Computed values

Task: estimate the HSE06 result for CdCa₄SrSe₆ (space group C2/m, No. 12) (-3.6% biaxial strain in (010), no Poisson relaxation).
Answer: calculated electronic band gap 2.96 eV